DFT results

| crystal | system | functional | remark | kinetic energy retained by the reflected argon [eV] | E_out/Ein for reflected Ar [%] | Ar reflection angle (from the surface normal) [degrees] | angle between the incoming and outgoing velocity vectors of the reflected argon [degrees] |
|---|---|---|---|---|---|---|---|
| non-crystalline Al₂O₃ with F, in reconstructed form | one impact of a neutral 35 eV Ar atom, θi = 0°, b = 1.32 Å from F at +0.7 Å and 1.45 Å from Al at −0.5 Å relative to the top, T_slab = 0 K | r2SCAN molecular dynamics | not checked against measurements; one trajectory, not a mean; a learned potential made the glass | 3.12 | 8.9 | 7 | 173 |